{"formula": "gas-phase abstraction Ru(cod)(CO)3 + Cl → Ru(cyclo[CH2CH2CHCHCH2CHCHCH])(CO)3 + HCl", "case": "cod: 1,5-cyclooctadiene", "xc": "ωB97X-D3(BJ)", "length of the first reactant's carbon–hydrogen bond undergoing reaction [Å]": 1.10, "C-H Mayer BO (reacting bond, reactant 1)": 0.94, "q(Ru) (Hirshfeld, reactant 1) [e]": 0.27, "partial charge on the reacting carbon atom of the first reactant (Hirshfeld) [e]": -0.07}
{"formula": "cubic elemental rhodium", "sg": "Fm-3m, no. 225", "case": "C-H interstitial pair, supercell with 108 lattice sites", "xc": "r2SCAN", "C–H separation in the most stable configuration found [Å]": 4.67}
{"formula": "gas-phase abstraction Cu(hfac)(vtms) + OH → Cu(Si(CH2)(CH3)2(CHCH2))(hfac) + H2O", "case": "hfac: hexafluoroacetylacetonate, vtms: vinyltrimethylsilane, SiC5H12", "xc": "ωB97X-D3(BJ)", "length of the first reactant's carbon–hydrogen bond undergoing reaction [Å]": 1.10, "C-H Mayer BO (reacting bond, reactant 1)": 0.92, "q(Cu) (Hirshfeld, reactant 1) [e]": 0.46, "partial charge on the reacting carbon atom of the first reactant (Hirshfeld) [e]": -0.23}
{"formula": "the gas-phase abstraction Rh(EtCp)(CO)2 + H → Rh(cyclo[C(CHCH3)CHCHCHCH])(CO)2 + H2", "xc": "ωB97X-D3(BJ)", "length of the first reactant's carbon–hydrogen bond undergoing reaction [Å]": 1.10, "C-H Mayer BO (reacting bond, reactant 1)": 0.94, "q(Rh) (Hirshfeld, reactant 1) [e]": 0.21, "partial charge on the reacting carbon atom of the first reactant (Hirshfeld) [e]": -0.07}
{"formula": "the gas-phase abstraction Ga(C2H5)3 + NH2 → Ga(CH3CH)(C2H5)2 + NH3", "xc": "ωB97X-D3(BJ)", "length of the first reactant's carbon–hydrogen bond undergoing reaction [Å]": 1.11, "C-H Mayer BO (reacting bond, reactant 1)": 0.92, "q(Ga) (Hirshfeld, reactant 1) [e]": 0.50, "partial charge on the reacting carbon atom of the first reactant (Hirshfeld) [e]": -0.23}
{"formula": "transition state of the gas-phase abstraction Ir(Me-amd)(CO)2 + OH → Ir(CH3NC(CH2)NCH3)(CO)2 + H2O", "case": "doublet path; Me-amd: N,N'-dimethylacetamidinate", "xc": "ωB97X-D3(BJ)", "r_C–H (breaking bond) [Å]": 1.47, "breaking-bond C-H MBO": 0.50, "length of the forming O–H bond [Å]": 1.23, "Mayer bond order of the forming O-H bond": 0.47}
{"formula": "transition state of the gas-phase oxidative addition Rh(MeCp) + CH4 → RhH(MeCp)(CH3)", "case": "step 2 of 2 on the singlet surface", "xc": "ωB97X-D3(BJ)", "scissile C–H bond distance [Å]": 1.40, "C-H MBO (bond broken on reaction)": 0.46, "Rh–C separation for the bond created by the reaction [Å]": 2.15, "Rh-C Mayer bond order (bond formed by the reaction)": 0.58, "Rh–H separation for the bond created by the reaction [Å]": 1.60, "Rh-H Mayer bond order (bond formed by the reaction)": 0.54}
{"formula": "gas-phase abstraction Rh(EtCp)(chd) + F → Rh(cyclo[C(CHCH3)CHCHCHCH])(chd) + HF", "case": "chd: 1,3-cyclohexadiene", "xc": "ωB97X-D3(BJ)", "length of the first reactant's carbon–hydrogen bond undergoing reaction [Å]": 1.10, "C-H Mayer BO (reacting bond, reactant 1)": 0.94, "q(Rh) (Hirshfeld, reactant 1) [e]": 0.33, "partial charge on the reacting carbon atom of the first reactant (Hirshfeld) [e]": -0.07}
{"formula": "reactant complex of the gas-phase abstraction Ir(Me-amd)(CO)2 + NH2 → Ir(CH3NC(CH3)NCH2)(CO)2 + NH3", "case": "doublet; Me-amd: N,N'-dimethylacetamidinate", "xc": "ωB97X-D3(BJ)", "scissile C–H bond distance [Å]": 1.10, "C-H MBO (bond broken on reaction)": 0.95, "N–H separation for the bond created by the reaction [Å]": 3.19, "N-H Mayer bond order (bond formed by the reaction)": 0.00}
{"formula": "gas-phase abstraction Al(CH3CH(CH3)O)(CH3)2 + O → Al(CH3CH(CH3)O)(CH2)(CH3) + OH", "xc": "ωB97X-D3(BJ)", "length of the first reactant's carbon–hydrogen bond undergoing reaction [Å]": 1.10, "C-H Mayer BO (reacting bond, reactant 1)": 0.93, "q(Al) (Hirshfeld, reactant 1) [e]": 0.61, "partial charge on the reacting carbon atom of the first reactant (Hirshfeld) [e]": -0.31}
{"formula": "bimolecular gas-phase abstraction step CH3 + Si(OCH3)4 → CH4 + Si(OCH2)(OCH3)3", "xc": "ωB97X-D3(BJ)", "length of the first reactant's carbon–hydrogen bond undergoing reaction [Å]": 1.10, "C-H Mayer BO (reacting bond, reactant 1)": 0.97, "partial charge on the reacting carbon atom of the first reactant (Hirshfeld) [e]": -0.02}
{"formula": "cubic ruthenium monoaluminide", "sg": "Pm-3m, no. 221", "case": "C-H interstitial pair, CsCl prototype, 108 atoms in the defect-free supercell", "xc": "r2SCAN", "C–H separation in the most stable configuration found [Å]": 3.72}
{"formula": "intermediate of the gas-phase oxidative addition Ir(Me-amd)(CO) + CH4 → IrH(Me-amd)(CH3)(CO)", "case": "singlet, with both the old and the new bonds; Me-amd: N,N'-dimethylacetamidinate", "xc": "ωB97X-D3(BJ)", "scissile C–H bond distance [Å]": 1.17, "C-H MBO (bond broken on reaction)": 0.76, "Ir–C separation for the bond created by the reaction [Å]": 2.38, "Ir-C Mayer bond order (bond formed by the reaction)": 0.29, "Ir–H separation for the bond created by the reaction [Å]": 1.79, "Ir-H Mayer bond order (bond formed by the reaction)": 0.30}
{"formula": "the product complex of the gas-phase abstraction Zn(C2H5)2 + O → Zn(C2H4)(C2H5) + OH", "case": "triplet", "xc": "ωB97X-D3(BJ)", "scissile C–H bond distance [Å]": 4.90, "C-H MBO (bond broken on reaction)": 0.00, "O–H separation for the bond created by the reaction [Å]": 0.96, "O-H Mayer bond order (bond formed by the reaction)": 0.96}
{"formula": "the reactant complex of the gas-phase abstraction Ti(CH3)2Cp2 + Cl → Ti(CH2)(CH3)Cp2 + HCl", "case": "doublet", "xc": "ωB97X-D3(BJ)", "scissile C–H bond distance [Å]": 1.20, "C-H MBO (bond broken on reaction)": 0.60, "Cl–H separation for the bond created by the reaction [Å]": 1.72, "Cl-H Mayer bond order (bond formed by the reaction)": 0.36}
{"formula": "bimolecular gas-phase abstraction step OH + Nb(CH3)3Cl2 → H2O + Nb(CH2)(CH3)2Cl2", "xc": "ωB97X-D3(BJ)", "length of the first reactant's carbon–hydrogen bond undergoing reaction [Å]": 1.10, "C-H Mayer BO (reacting bond, reactant 1)": 0.92, "q(Nb) (Hirshfeld, reactant 1) [e]": 0.79, "partial charge on the reacting carbon atom of the first reactant (Hirshfeld) [e]": -0.28}
{"formula": "gas-phase abstraction Ta((CH3)3CN)(N(CH3)2)3 + OH → Ta((CH3)3CN)(CH3NCH2)(N(CH3)2)2 + H2O", "xc": "ωB97X-D3(BJ)", "length of the first reactant's carbon–hydrogen bond undergoing reaction [Å]": 1.10, "C-H Mayer BO (reacting bond, reactant 1)": 0.95, "q(Ta) (Hirshfeld, reactant 1) [e]": 0.67, "partial charge on the reacting carbon atom of the first reactant (Hirshfeld) [e]": -0.07}
{"formula": "reactant complex of the gas-phase abstraction Cu(P(CH3)3)Cp + H → Cu(P(CH2)(CH3)2)Cp + H2", "case": "doublet state", "xc": "ωB97X-D3(BJ)", "scissile C–H bond distance [Å]": 1.10, "C-H MBO (bond broken on reaction)": 0.94, "H–H distance (bond formed in the reaction) [Å]": 2.92, "MBO(H–H) for the bond made in the reaction": 0.00}
{"formula": "complex of Nb(CH3)3Cl2 with atomic chlorine that precedes the gas-phase abstraction yielding Nb(CH2)(CH3)2Cl2 and HCl", "case": "doublet state", "xc": "ωB97X-D3(BJ)", "scissile C–H bond distance [Å]": 1.10, "C-H MBO (bond broken on reaction)": 0.92, "Cl–H separation for the bond created by the reaction [Å]": 2.81, "Cl-H Mayer bond order (bond formed by the reaction)": 0.00}
{"formula": "gas-phase reaction Cu(dmap)2 + H → Cu(CH3N(CH3)CH2C(CH3)O)(dmap) + H2", "case": "dmap: 1-dimethylamino-2-propoxide", "xc": "ωB97X-D3(BJ)", "length of the first reactant's carbon–hydrogen bond undergoing reaction [Å]": 1.12, "C-H Mayer BO (reacting bond, reactant 1)": 0.91, "q(Cu) (Hirshfeld, reactant 1) [e]": 0.57, "partial charge on the reacting carbon atom of the first reactant (Hirshfeld) [e]": -0.01}